Computed values

MgZnPbMnO6 in R3, #146 was studied in DFT-PBEsol, where its E_form equals -1.63 eV per atom.
Within DFT-PBEsol, CaYAuSn in F-43m, #216 is found to have an E_form of -0.78 eV per atom.
Cu2ZrSe3 in P21/m was studied in PET-OMat-S+D3(BJ) (machine-learned potential), where its E_form equals -0.68 eV per atom.
Within DFT-PBEsol, Bi2OSF2 in Pmc2_1, #26 is found to have an E_form of -1.53 eV per atom.
CoPt3 in Pmmm was studied in OFR2 (remark: doubtful: it includes the strain energy of another functional's geometry), where its E_form equals -0.04 eV per atom.
Ag2SeS3 in Cc was studied in TPSS (remark: doubtful: it includes the strain energy of another functional's geometry), where its E_form equals 0.11 eV per atom.
Zr3Pd3GeSi2 in Imm2 was studied in DFT-r2SCAN, where its E_form equals -0.85 eV per atom.
Y3ScSi6Ge6 in Cm was studied in DFT-PBEsol, where its E_form equals -0.47 eV per atom.
Within DFT-HSE06, ordered Ta0.5Nb2.5B4 in C2, #5 is found to have an E_form of -0.91 eV per atom.
Pt2AgB in R3m, #160 was studied in DFT-r2SCAN, where its E_form equals -0.12 eV per atom.
ordered In0.8Ga0.2As in R3m, #160 was studied in LAK (remark: doubtful: it includes the strain energy of another functional's geometry), where its E_form equals -0.43 eV per atom.
LiBaBiI3Cl3 in P1, #1 was studied in DFT-r2SCAN, where its E_form equals -1.65 eV per atom.